Computed values

PBEsol run on YSc3AlN5 (yttrium scandium aluminum nitride) [Cm, no. 8] (remark: doubtful: the cell and its end members may not have kept one structure) finished: formation energy referenced to the I4/m phases of YSc4N5 and YAl4N5 = 58.60 meV atom⁻¹